First-principles data

According to MS2, LiScAl6 (Fm-3m) has an electronic density of states near the Fermi level (within about 0.4 eV) of 0.323 states/eV per atom.